Task: estimate the r2SCAN + SOC result for ScMn2Si2 in I4/mmm, No. 139.
Answer: orbital moments (spins along c, Mn) 0.020 μB and orbital moments (spins along a, Mn) 0.018 μB

Task: estimate the r2SCAN with HSE06 band edges result for the point defect Na_K in K2HfH6 in P-62m, No. 189.
Answer: transition level above valence band (+1/0) 1.05 eV and transition level below conduction band (+1/0) 3.83 eV

Q: What does DFT (r2SCAN) give for Pt5InSb in P4/mmm, No. 123?
A: The width of hyperbolic range is 0.00 eV.

Task: estimate the DFT (r2SCAN) result for CoPtZn6 in Fmmm, No. 69.
Answer: field gradient Vzz (Pt) -8.09 ×10²¹ V/m² and field gradient's asymmetry (Pt) 0.03

Q: What does DFT (r2SCAN) give for SrCoO2Br in Cmcm, No. 63?
A: The mean field temperature is 239 K, the Curie Weiss temperature is -237 K, the magnon bandwidth is 65 meV and the fastest magnon speed is 27 km/s.

Q: What does DFT (r2SCAN) give for SrIrSiO6 in P312, No. 149?
A: The field gradient Vzz (Ir) is 8.71 ×10²¹ V/m² and the field gradient's asymmetry (Ir) is 0.13.

Task: estimate the DFT (r2SCAN) result for MnCuAl2 in P4/mmm, No. 123.
Answer: Curie temperature 827 K

Task: estimate the r2SCAN+rVV10 result for Ba2Ni in C2/m.
Answer: electrons per atom (filled shells, Ba 5p) 6.0, band centre from the Fermi level (filled shells, Ba 5p) -14.35 eV, electrons per atom (filled shells, Ni 3d) 9.1 and band centre from the Fermi level (filled shells, Ni 3d) -1.73 eV

Q: What does r2SCAN+rVV10 give for the 197Au Mössbauer parameters of Ba6Au2AsI3 in C2/m, No. 12?
A: The quadrupole splitting (Au) is 3.01 mm/s, the field gradient Vzz (Au) is 28.2 ×10²¹ V/m² and the field gradient's asymmetry (Au) is 0.18.

Task: estimate the DFT (r2SCAN) result for NaHF2 in Pnnm, No. 58 (at T = 300 K).
Answer: lattice thermal conductivity within one 100 nm grain (a) 3.5 W/(m K)

Experimentally, AgBr (phase not stated) has a smallest direct gap of 4.44 eV (4.2 K, exciton peak plus binding energy, optical absorption).
Task: estimate the G₀W₀@r2SCAN result for rock-salt AgBr in Fm-3m (on the r2SCAN structure).
Answer: computed least direct gap 4.12 eV

Q: What does DFT (r2SCAN) give for a neutral Ru vacancy in Y2Ru2O7 in Fd-3m (Ru-rich)?
A: The unrelaxed formation energy is 6.82 eV.